Simulation summary

| crystal | symmetry | system | method | remark | result |
|---|---|---|---|---|---|
| gas-phase protolysis Ta((CH3)3CN)(N(CH3)2)3 + CH3CH(CH3)OH → Ta(CH3CH(CH3)O)((CH3)3CN)(N(CH3)2)2 + HN(CH3)2 | - | - | ωB97M-V//ωB97X-D3(BJ) | this method missed its lab check on activation energies | enthalpy barrier at 298 K with respect to the free reactants on the singlet potential energy surface -31.9 kJ mol⁻¹ |
| Ru(CH3NC(CH3)NCH2)(Me-amd)(CO)2 adsorbed on Ru(0001) precovered with 12.6 Si per nm² | - | 1.59 nm² cell, Me-amd: N,N'-dimethylacetamidinate | optB88-vdW//rev-vdW-DF2 | the same calculation in rev-vdW-DF2 missed its lab check on clean surfaces; the surface itself rearranges; the layer rearranges into a higher form than its reference, and a lower one may exist; an adsorbed state may be short-lived; the layer has a lower arrangement that the search missed; the search may have missed a lower arrangement of the layer; the clean surface was searched harder than the layer; it binds differently on the clean surface | adsorption energy difference from the bare surface (positive if weaker) 1.76 eV |
| bare h-La2O3(0001) | - | surface O atom (bonded to 3 La, and to Hf of the adsorbate; 0.4 Å above the adsorbate-free surface's top heavy atom) beside intact adsorbed HfCl4, adsorbed at an areal density of 0.83/nm² | r²SCAN on r²SCAN+rVV10 geometries | a little less sure, as it converged slowly | q_Bader(O) with the core hole (hole charge included) -0.79 e |
| amorphous In-Zn-O with In:Zn = 2:1 | - | O atom (bonded to 3 In and 1 Zn; 3.23 Å from the defect) at an O vacancy holding two H (charge +2; as one H on metal and a hydroxyl; the missing O was bonded to 4 In; nearest metals In at 2.1 Å, In at 2.3 Å, In at 2.3 Å, In at 2.7 Å and Zn at 3.7 Å) | r²SCAN | not checked against measurements; a learned potential made the glass; without the cell's charged background, about 0.2 eV higher per unit of positive charge; with the core hole its sign may differ | initial-state O 1s core-level binding energy shift relative to the O average in the defect-free film 0.19 eV; O 1s BE shift (initial state only, same atom, defective minus pristine) 0.10 eV |
| β-Si3N4(0001) slab terminated by 6.0 NH2 and 6.0 NH per square nanometer of surface | - | N atom (in a molecule with no bond to the surface; bonded to 2 C and Zr; accepting an H bond from N; one of 4 alike) of intact adsorbed Zr(NEtMe)4, adsorbed at an areal density of 0.67/nm² | r²SCAN ΔSCF on r²SCAN+rVV10 geometries | its lab check passed, but had no case like this | EB(N 1s) (adsorbate-free surface E_vac = 0, calibrated to one experimental line) 402.00 eV; ΔBE(N 1s) vs. the substrate peak 1.58 eV; N 1s BE shift from the substrate line (initial-state part only) 1.42 eV; N 1s final-state shift vs. the substrate line 0.16 eV |
| substitutional Ir at a site 1.9 Å below the Pd(100) surface | - | - | r²SCAN+rVV10 on rescaled rev-vdW-DF2 geometries | the same calculation in rev-vdW-DF2 missed its lab check on pure metals | reaction energy ΔE for host + Ir(s) → Ir-substituted host + Pd(s) 0.39 eV; E_segr from a like site at 3.9 Å depth to this site (negative if exothermic) 0.04 eV |
| additional S atom in a-WN | - | one periodic cell, bottleneck saddle of the easiest infinite path, local environment N (2.17 Å), W (2.25, 2.26, 2.58, 2.64, 2.84 Å), ZPE-uncorrected | PBEsol on rescaled r²SCAN geometries | not checked against measurements; an unconverged hop may be higher; for H in metallic glasses such barriers are mostly above the measured ones; a learned potential made the glass | permeation activation energy EP per atom relative to S2 gas in its triplet state 2.71 eV |
| amorphous In-Ga-Zn-O (In:Ga:Zn = 3:1:2) | - | In atom (bonded to 6 O; 3.48 Å from the defect) at interstitial H (charge +1; as a hydroxyl; nearest metals Zn at 2.5 Å, In at 2.5 Å, In at 2.8 Å, In at 2.9 Å and Ga at 2.9 Å) | r²SCAN | not checked against measurements; a learned potential made the glass; without the cell's charged background, about 0.2 eV higher per unit of positive charge; with the core hole its sign may differ | initial-state In 1s core-level binding energy shift relative to the In average in the defect-free film 0.09 eV; In 1s BE shift (initial state only, same atom, defective minus pristine) -0.01 eV |
| HfZrO4 | Pc | Al on Zr's site next to W on Hf's site, polar orthorhombic phase, Hf and Zr in alternate (001) planes, charge -3, spin 1, about C1 symmetry | HSE | - | total aluminum spin population 0.01 electrons; total hafnium spin population 0.04 electrons; total oxygen spin population 0.41 electrons; total tungsten spin population 1.60 electrons; total zirconium spin population -0.06 electrons |
| SiH3SiHSiH3 adsorbed on Si-terminated NbSi2(10-12) precovered with 7.8 CH3O per nm² | - | 1.53 nm² cell | rev-vdW-DF2 | the surface itself rearranges; the layer rearranges into a higher form than its reference, and a lower one may exist | Bader charge on the adsorbate (net) -0.81 e; ΔΦ_ads 0.36 eV; ω_max of the adsorbate (harmonic) 2120 cm-1 |
| a shorted capacitor of wurtzite AlN (0001) between Pt(111) electrodes | - | 8 cation planes thick, fcc Pt strained to fit the film, abrupt single-domain model, with 1 N added for each outermost cation at its top interface, polarized away from the top interface | RPBE on r²SCAN+rVV10 geometries | the same calculation in HSE06 missed its lab check; an electrode reconstructed | electron Schottky barrier height with polarization pointing away from the interface 3.59 eV; φBn at the interface where P points from the film into the electrode 3.07 eV; p-type SBH (polarization away from the interface) 0.73 eV; φBp at the interface where P points from the film into the electrode 1.25 eV |
| amorphous In-Ga-Zn-O (In:Ga:Zn = 1:3:6) | - | O atom (bonded to 1 In and 2 Ga; 3.33 Å from the defect) at an O vacancy (charge +2; the missing O was bonded to 1 Ga and 2 Zn; nearest metals Zn at 2.3 Å, Zn at 2.4 Å, Ga at 2.5 Å, Zn at 2.9 Å and Ga at 3.0 Å) | r²SCAN | such values missed their lab check; a learned potential made the glass | NQCC C_Q for ¹⁷O 5.04 MHz; electric field gradient asymmetry parameter 0.32 |
| reaction CuI* → Cu* + I* on Al/Cu-terminated θ-CuAl2(101) | - | - | optB88-vdW//rev-vdW-DF2 | the same calculation in rev-vdW-DF2 missed its lab check | Ea from the adsorbed reactant 0.02 eV; ETS relative to the gas-phase reactant -3.22 eV |
| polar orthorhombic (Pca21) HfO2 with Sc on 6.25% of the cation sites and V on 6.25% of the cation sites | - | stress-free, one Hf28Sc2V2O64 SQS, monodomain, 1 = long axis, 3 = polarization direction with fluorite as the nonpolar reference | r²SCAN | not checked against measurements | elastic stiffness C11 254 GPa; elastic stiffness C22 372 GPa; elastic stiffness C33 379 GPa; elastic stiffness C23 120 GPa; elastic stiffness C13 67 GPa; elastic stiffness C12 95 GPa |
| rutile TiO2 with 1 Sc for Ti and 1 interstitial Li in 16 formula units | - | lowest arrangement found, stress-free, space group P1, the ideal rutile cell's axes a ≤ b, single domain at 0 K and fixed strain | r²SCAN+rVV10 with PBEsol's Born charges and ε∞ | this method missed its lab check; the rutile cell can't hold a distortion that may lower it; undoped rutile TiO2 comes out much too soft | effective k value along c over ±1 MV/cm 190; change in c-axis polarization on applying 1 MV/cm along c with the stiffer polarity 15.72 μC cm⁻²; capacitive energy density on charging to 1 MV/cm along +c or −c, whichever is dielectrically stiffer 7.47 J/cm³; change in c-axis polarization on applying 1 MV/cm along c with the softer polarity 17.73 μC cm⁻²; c-axis energy storage density (ESD) at 1 MV/cm for the softer polarity 8.77 J/cm³ |
| the reaction SiClI2* → SiClI* + I* on Si-terminated C49-TiSi2(021) (axes a < c < b) | - | - | harmonic transition-state theory on r²SCAN+rVV10//rev-vdW-DF2 | the same calculation in rev-vdW-DF2 missed its lab check on barriers; the surface itself rearranges; further bonds break past the saddle | log10 of the reverse rate coefficient in s⁻¹ per surface site at 300 °C, for unit coverages of the reacting species 4.3 |
| H interstitial near the o-Hf0.5Zr0.5O2(100)/a-SiO2 interface | - | at a depth of 6.2 Å inside orthorhombic Hf0.5Zr0.5O2 measured from interface 2, with 1 O bond(s) in the +1 charge state and 1 Hf plus 1 Zr bonds in the -1 charge state | HSE | one site in one model; a metastable level; the H stays a proton, with its electrons on the stack's own atoms; its depth differs with its charge; this method missed its lab check; includes rebonding | vertical 0 → +1 transition level above the valence band maximum of orthorhombic Hf0.5Zr0.5O2 3.95 eV; lattice relaxation energy following the vertical 0 → +1 transition 1.35 eV; total mass-weighted displacement, +1/0 6.3 amu^½ Å |
| amorphous Ga-Zn-O with Ga:Zn = 1:5 | - | O atom (bonded to 2 Ga and 2 Zn; 2.78 Å from the defect) at an O vacancy holding two H (charge +2; as one H on metal and a hydroxyl; the missing O was bonded to 4 Zn; nearest metals Zn at 1.9 Å, Zn at 2.0 Å, Zn at 2.4 Å, Zn at 2.7 Å and Zn at 3.5 Å) | r²SCAN | such values missed their lab check; a learned potential made the glass | NQCC C_Q for ¹⁷O -2.71 MHz; electric field gradient asymmetry parameter 0.77 |
| amorphous In-Ga-Zn oxide (In:Ga:Zn = 4:1:1) | - | In atom (bonded to 6 O; 3.82 Å from the defect) at interstitial H (charge +1; as a hydroxyl; nearest metals Ga at 2.7 Å, Ga at 2.7 Å, In at 2.8 Å, In at 2.8 Å and In at 3.0 Å) | r²SCAN | such values missed their lab check, which had only other elements; a learned potential made the glass | quadrupole coupling constant C_Q of ¹¹⁵In -139 MHz; electric field gradient asymmetry parameter 0.74 |
| amorphous GeSe | - | reaction Ge-Se + H2 → Ge-H + H-Se of one molecule with one Ge-Se bond, mean over 3 typical bonds | r²SCAN+rVV10 | this method missed its lab check on reaction energies; a learned potential made the glass; many such bonds gave no path; at some sites the attacked bond doesn't fully break; at some sites it includes a lasting rearrangement of the glass | reaction energy relative to the gas-phase molecule and the pristine glass (negative = exothermic) 1.19 eV |
| reaction Ta((CH3)3CN)(N(CH3)2)3* → Ta(N(CH3)2)3* + (CH3)3CN* on N-terminated ε-TaN(10-11) | - | - | harmonic transition-state theory on RPBE//rev-vdW-DF2 | a much lower path may exist | log10(kf/s⁻¹) at 200 °C -1.7; log10(kf/s⁻¹) at 300 °C 0.8; log10(kf/s⁻¹) at 400 °C 2.7; log10 of the reverse rate coefficient in s⁻¹ per surface site at 300 °C, for unit coverages of the reacting species -12.4; reactive sticking coefficient at 300 °C (log10) -13.7 |
| single Y atom on freestanding 1T-TiS2 monolayer with one S vacancy in the top S layer | - | - | HSE06+rVV10 on r²SCAN+rVV10 geometries | not checked against measurements | energy barrier for penetration through the sheet from above, measured from the landing site 1.48 eV; Ea for penetration of the sheet from below, from the landing site 1.85 eV |
| (Gd, Si)-codoped HfO2 in the antipolar Pbca structure (12.5% and 6.25% cation substitution, respectively, with compensating vacancies at 3.12% of O sites) | - | fully relaxed Hf26Gd4Si2O62 supercell, one special quasi-random structure | r²SCAN+rVV10 | not checked against measurements; 4f levels left out | theoretical energy band gap (counting any defect levels) 4.42 eV |
| hexagonal gallium nitride | - | Zn_Ga-Fe_Ga pair, charge -1, spin 5/2, about Cs symmetry, nucleus: N with 2 Ga at 1.91 Å, 1 Fe at 1.92 Å and 1 Zn at 2.03 Å, 1.92 Å from the atom with the most spin | r²SCAN on HSE06 geometries | - | site spin magnetisation (Voronoi-cell integration) 0.228 electrons |
| O-doped 2H-MoS2 (P63/mmc) with 1% of S sites substituted (3.7×10²⁰ cm⁻³) | - | bulk layered material, ordered neutral dopants, lattice constants fixed at pristine r2SCAN+rVV10 values, SOC neglected | r²SCAN on r²SCAN+rVV10 geometries | not checked against measurements | energy of the K conduction valley above the CBM, undoped host 0.065 eV; change on doping in the energy of the conduction valley at K relative to the band edge -0.034 eV |
| the first transition state in the aqueous cleavage of the Si-N bond of Si(OH)2F-NHSiH3 (a cluster model of silicon nitride) by HF with HCl | - | 3 further explicit waters, etchant at 1 mol/L, its parts already together, associative path; at this point: Si-F forms | ωB97M-V/SMD//B3LYP-D4 | - | WBI(Si–N_leaving) 0.56; charge of the central Si in Knizia's intrinsic atomic orbital scheme 1.96 e; leaving N atom charge (IAO) -0.97 e; WBI(Si–F, forming) 0.15 |
| 4H-silicon carbide | P63mc, No. 186 | Ir_i center, 4H polytype, charge -1, atom: C with 3 Si at 1.76 to 1.88 Å and 1 Ir at 2.08 Å, 2.1 Å from the defect | HSE06 ΔSCF on r²SCAN geometries | such values missed their lab check | C 1s core-level shift relative to the same site in the perfect crystal -1.27 eV; C 1s BE shift referenced to the mean over C sites in the pristine host -1.29 eV |
| zinc-blende ZnSe | F-43m, No. 216 | Se_Zn center, overall spin moment 1 μB when the defect charge is +1, 0 μB when it is 0 | HSE | such energies were too low in their lab check | Eem for electron capture at q = +1 (vertical, if radiative) 1.31 eV; vertical absorption energy for exciting an electron from the defect at charge 0 to the conduction band 2.24 eV; Eem for hole capture at q = 0 (vertical, if radiative) 0.18 eV; vertical hole photoionization energy of the defect in charge state +1 1.11 eV |
| amorphous Hf2Si2O5N2 | - | reaction Hf-O + H2 → Hf-H + H-O of one molecule with one Hf-O bond, at one 2.11 Å bond picked as typical, with the attacked Hf bonded to 4 O and 2 N, and the leaving O to 1 Si and 2 Hf at angles of 97° and 100° to the bond | transition-state theory on r²SCAN+rVV10 | not checked against measurements; a learned potential made the glass; other bonds change too; the search is unsure in glasses with a metal; includes the molecule's move from another atom, where it may react more easily; no tunnelling or back reaction | common logarithm of the rate constant in s⁻¹ at T = 400 °C, given a molecule neighboring the bond -3.8; common logarithm of the rate constant in s⁻¹ at T = 900 °C, given a molecule neighboring the bond 3.2 |
| interstitial oxygen near the interface between amorphous Al2O3 and the underlying amorphous InGaZn4O7 | - | a-InGaZn4O7 at 6.4 Å from interface 2, q = 0 with 3 bonded In, q = -2 with 3 bonded In, Fermi level at EV of amorphous InGaZn4O7, against gas-phase O2 molecules | r²SCAN | one site in one model; includes a wider rearrangement of the stack; not converged with the cell's size; its depth differs with its charge; not checked against measurements | formation energy (q = -2) 2.52 eV |
| wurtzite AlN | P63mc | Hf on Al's site, charge 0, spin 1/2, about Cs symmetry, nucleus: Al with 4 N at 1.87 to 1.89 Å, 3.26 Å from the atom with the most spin | r²SCAN on HSE06 geometries | the isotropic part lacks core polarization | isotropic component of the aluminum-27 hyperfine interaction 36.1 MHz; b(²⁷Al) = (A∥ − A_iso)/2 1.65 MHz |
| transition state for the gas-phase silylation reaction NiCl2 + SiHCl3 → Ni(SiCl3)Cl + HCl | - | triplet pathway | ωB97X-D3(BJ) | - | forming H–Cl bond length 1.49 Å; Mayer bond order of the incipient H···Cl bond 0.51 |